DFT results

At the DFT (r2SCAN) level, GdNi2P2 (space group I4/mmm, No. 139) shows a net magnetic moment μ of 0.00 μ_B/atom.
At the r²SCAN+U level, MnAs2O6 (space group P-31m) shows a net magnetic moment μ of 0.00 μ_B/atom.